Computed values

r2SCAN ΔSCF on r2SCAN+rVV10 geometries gives a C atom (in a molecule with no bond to the surface; bonded to H and 2 O) of intact adsorbed HCOOH on α-cristobalite SiO2 (101) with a trimethylsiloxy grafting density of 2.4 nm⁻² and a surface OH density of 2.4 nm⁻² (0.61 nm⁻² coverage) (remark: its lab check passed, but had no case like this; one of several forms of this termination; at best metastable, as a reacted form is lower; less sure, as electrons probably drifted into a level that the hole pulls down) a C 1s BE (vs. E_vac of the adsorbate-free surface, one-point calibration to experiment) of 294.37 eV.